Simulation summary

According to DFT-HSE06, the (010) surface of LuMoO4Cl (space group P-1) (11.9 Å film) has an ionization potential of 9.01 eV.

At the DFT-r2SCAN level, the (110) surface plane of Ti2FeIr (space group P4/mmm) (6.3 Å thick layer) (remark: doubtful) shows a surface energy of 2.35 J/m².